Calculated properties

| Compound | Space group | Method | Result |
|---|---|---|---|
| orthorhombic LaBa3Te4 | Cmmm, orthorhombic | r2SCAN+rVV10 | Ba 5d PDOS at E_F (states/eV/Ba atom) 0.40; La 5d PDOS at E_F (states/eV/La atom) 0.93; La 4f PDOS at E_F (states/eV/La atom) 0.16; Te 5s PDOS at E_F (states/eV/Te atom) 0.001; Te 5p PDOS at E_F (states/eV/Te atom) 0.035 |
| tetragonal Ga3Pt4Ca2Sb | P-4m2, tetragonal | r²SCAN | Ca 3d PDOS at E_F (states/eV/Ca atom) 0.35; Pt 5d PDOS at E_F (states/eV/Pt atom) 0.37; Ga 4s PDOS at E_F (states/eV/Ga atom) 0.076; Ga 4p PDOS at E_F (states/eV/Ga atom) 0.45; Sb 5s PDOS at E_F (states/eV/Sb atom) 0.043; Sb 5p PDOS at E_F (states/eV/Sb atom) 0.43 |
| orthorhombic CoMn3P2 | Pmc21, orthorhombic | r²SCAN | Mn 3d PDOS at E_F (states/eV/Mn atom) 0.11; Co 3d PDOS at E_F (states/eV/Co atom) 0.12; P 3p PDOS at E_F (states/eV/P atom) 0.033 |
| hexagonal Rh3CaB2 | P6/mmm, hexagonal | r²SCAN | Ca 3d PDOS at E_F (states/eV/Ca atom) 0.091; Rh 4d PDOS at E_F (states/eV/Rh atom) 0.20; B 2p PDOS at E_F (states/eV/B atom) 0.099 |